compound, system, functional, remark, result
rock-salt AlN co-doped with 12.5 at.% B and 12.5 at.% Y (cation basis), "stress-free, one quasi-random Al36B6Y6N48 cell", r²SCAN+rVV10, -, volume per cation site 18.76 Å³
"GaN, layered hexagonal, buckling suppressed by constraint, B dopant on 4.17% of cation sites", "clamped to the wurtzite phase's (0001) plane at -2% biaxial strain, one quasi-random Ga46B2N48 cell", r²SCAN+rVV10, -, volume per cation site 22.85 Å³; c/a ratio 1.792; mean in-plane stress (positive if tensile) -20.9 GPa
Er-doped wurtzite AlN with Er on 16.7% of cation sites, "stress-free, one quasi-random Al40Er8N48 cell, uniform polarization reversal through the layered hexagonal structure", r²SCAN+rVV10, 4f levels left out, volume per cation site (at the transition state) 21.71 Å³; c/a ratio (at the transition state) 1.285; calculated band gap (at the transition state) 2.58 eV
wurtzite GaN with Sc on 29.2% of the cation sites, "stress-free, one quasi-random Ga34Sc14N48 cell, lowest unconstrained path found for polarization reversal in 48 formula units", r²SCAN+rVV10, -, volume per cation site (at the transition state) 24.70 Å³; c/a ratio (at the transition state) 1.590; calculated band gap (at the transition state) 2.64 eV
"Sc:Hf0.5Zr0.5O2 in the antipolar Pbca phase, 6.25 cation% Sc, with compensating V_O on 1.56% of O sites", "clamped to the polar phase's (001) plane at 0% biaxial strain, in its own lowest orientation, one quasi-random Hf15Zr15Sc2O63 cell", r²SCAN+rVV10, -, volume per cation site 33.16 Å³; mean in-plane stress (positive if tensile) -1.1 GPa
Ba-substituted polar orthorhombic HfO2 with Ba on 3.12% of cation sites and 1.56% of the O sites vacant to compensate it, "(001) film at +3% biaxial strain, one quasi-random Hf31BaO63 cell", r²SCAN+rVV10, -, volume per cation site 34.94 Å³; mean polar displacement of the anions from their fluorite sites 0.237 Å; mean in-plane stress (positive if tensile) 10.4 GPa
wurtzite AlN with Ca on 8.33% of the cation sites and Zr on 8.33% of the cation sites, "(0001) film at -2% biaxial strain, one quasi-random Al40Ca4Zr4N48 cell", r²SCAN+rVV10, -, volume per cation site 21.92 Å³; c/a ratio 1.632; mean internal parameter u 0.3795; mean in-plane stress (positive if tensile) -7.9 GPa
Y-doped wurtzite GaN with Y on 16.7% of cation sites, "(0001) film at +1% biaxial strain, one quasi-random Ga40Y8N48 cell, uniform polarization reversal through the layered hexagonal structure", r²SCAN+rVV10, -, volume per cation site (at the transition state) 23.87 Å³; c/a ratio (at the transition state) 1.510; calculated band gap (at the transition state) 1.93 eV